Computed values

We ran PBEsol on r²SCAN geometries on Au on Zr's site in amorphous Ru50Zr50 (mean over sites) (remark: the same calculation in r2SCAN missed its lab check; a learned potential made the glass; some hops end in hardly any well; only 1 site gave a value; sites were chosen for an easy hop of the host's atom) and found that its vacancy-assisted diffusion activation energy measured from the Zr self-diffusion value (difference of migration barriers, less the binding to the vacancy) is 0.05 eV.